Calculated properties

## reaction chd* → cyclo[CH2CHCHCHCHCH]* + H* on Ru(0001) precovered with 2.5 acac per nm², 1.59 nm² cell, acac: acetylacetonate, chd: 1,3-cyclohexadiene
optB88-vdW//rev-vdW-DF2 results
remark: the same calculation in rev-vdW-DF2 missed its lab check on clean surfaces' barriers; the clean surface's cell may differ in width
energy of the transition state less that on the clean surface, both relative to the gas: 0.82 eV

## reaction RhCl(PF3)2* + Al* → Rh(PF3)2* + AlCl* on Rh(211) precovered with 5.6 Al per nm², in-plane cell area 1.78 nm²
rev-vdW-DF2 results
remark: this method missed its lab check on clean surfaces' barriers; the clean surface was searched harder than the layer; the clean surface's cell may differ in width; the clean surface's value is doubtful
energy of the transition state less that on the clean surface, both relative to the gas: 0.34 eV

## dissociation of adsorbed MoO2Br2 into adsorbed MoO2Br and Br on H-precovered Mo(321) (10.8 H atoms per nm²), in-plane cell area 1.11 nm²
rev-vdW-DF2 results
remark: this method missed its lab check on clean surfaces' barriers; the layer rearranges into a higher form than its reference, and a lower one may exist; the clean surface's value is doubtful
energy of the transition state less that on the clean surface, both relative to the gas: 1.46 eV

## SiH3CH3(ads) → CH3(ads) + SiH3(ads) on Si-terminated WSi2(112) (tetragonal phase) precovered with 18.5×10¹⁴ W atoms/cm², in-plane cell area 1.24 nm²
RPBE//rev-vdW-DF2 results
remark: the layer is metastable; only an estimate, as no saddle converged; it binds differently on the clean surface; further bonds break past the saddle
energy of the transition state less that on the clean surface, both relative to the gas: -3.71 eV